First-principles data

formula; space group; case; functional; remark; formation energy [eV]
Rb2GeClBr3; #71; neutral missing Br atom (6-fold site), 35-atom simulation cell, with respect to the elemental phases; hybrid DFT (HSE06); doubtful: it includes the strain energy of another functional's geometry; 2.55
TaTi2C2Si; #164; neutral Ti on the Si site, 48-atom simulation cell, with respect to the elemental phases; DFT (r2SCAN); -; 1.42
Ni5Cu7; Pmm2; neutral Ni vacancy (site 4 of 5), 48-atom cell, Ni-rich; MACE-MPA-0 (machine-learned potential); -; 1.48
VSn3S6Se2; #8; neutral missing Sn atom (next to 4 S and 2 Se), 24-atom simulation cell, with respect to the elemental phases; PET-OMat-S (machine-learned potential); -; 2.96
CaZnO2; #62; neutral missing O atom (6-fold site), 32-atom simulation cell, with respect to the elemental phases; SevenNet-l3i5 (machine-learned potential); -; 4.71
Cd2SeTe; P3m1; neutral Cd-on-Te antisite, 36-atom cell, from the pure elements; r2SCAN+D3(BJ)-ATM+SOC; doubtful: it includes the strain energy of another functional's geometry; 3.22
Sr2ZnGa4Ge3; #115; neutral missing Ge atom (4-fold site), 40-atom simulation cell, with respect to the elemental phases; DFT-PBEsol; -; 0.37
BaCaLa2Rh; #123; neutral O interstitial defect, 30-atom simulation cell, with respect to the elemental phases; SevenNet-l3i5 (machine-learned potential); -; -5.20
Hf2SnSe6; -; neutral Hf on the Sn site in a sheet, 36-atom simulation cell, with respect to the elemental phases; hybrid DFT (HSE06); -; -3.89
CaLaCuTe3; #63; neutral missing Ca atom, 36-atom simulation cell, with respect to the elemental phases; SevenNet-l3i5 (machine-learned potential); -; 3.15
GaAl3As4; R3m; neutral Al vacancy (site 2 of 6), 48-atom cell, from the pure elements; DFT-PBEsol; -; 3.89
Ca3Ag2Zn2P4; #164; neutral missing Zn atom, 33-atom simulation cell, with respect to the elemental phases; DFT-PBEsol; -; 1.35
Ti4AlSiN2; #187; neutral N on the Si site, 32-atom simulation cell, with respect to the elemental phases; r2SCAN+D3(BJ)-ATM; -; 1.02
Ca6Au5Cu; #65; neutral missing Au atom (site 3 of 3), 36-atom simulation cell, with respect to the elemental phases; r2SCAN+SOC; doubtful: it includes the strain energy of another functional's geometry; 1.38
InGa7As2Sb6; #1; neutral missing Ga atom (site 6 of 7), 32-atom simulation cell, with respect to the elemental phases; DFT (r2SCAN); doubtful; 2.73
Ti8C4NO3; #166; neutral missing O atom, 32-atom simulation cell, with respect to the elemental phases; SevenNet-0 (machine-learned potential); -; 4.46
ordered Cd0.5Zn0.5S; #156; neutral missing Cd atom (site 2 of 3), 36-atom simulation cell, with respect to the elemental phases; SevenNet-l3i5 (machine-learned potential); -; 3.20
ordered Hf0.5Zr0.5Ga; #5; neutral O interstitial defect, 32-atom simulation cell, with respect to the elemental phases; MACE-MPA-0 (machine-learned potential); -; -3.90
PBr5 (phosphorus pentabromide); #57; neutral O interstitial defect, 48-atom supercell, Br-rich conditions; optB86b-vdW; doubtful: it includes the strain energy of another functional's geometry; 0.80
Si5Ge3Sn2; Cm; neutral Si-on-Sn antisite (next to 2 Ge and 2 Si), 30-atom cell, from the pure elements; optB88-vdW; doubtful: it includes the strain energy of another functional's geometry; -0.40
Zr3Ti4NiSi8; #6; neutral missing Si atom (site 4 of 8), 32-atom simulation cell, with respect to the elemental phases; PET-OMat-S (machine-learned potential); -; 2.29
TiMo5Ge2; P-4m2; neutral Mo vacancy (next to 4 Ge, 8 Mo and 2 Ti), 32-atom cell, from the pure elements; PET-OMat-S (machine-learned potential); -; 2.09
CsNaC2; Pbcm; neutral H interstitial, 32-atom cell, from the pure elements; optB86b-vdW; doubtful: it includes the strain energy of another functional's geometry; 1.51
Hf8C3N3S2; #164; neutral missing Hf atom (next to 6 N), 48-atom simulation cell, with respect to the elemental phases; MS1; doubtful: it includes the strain energy of another functional's geometry; 1.82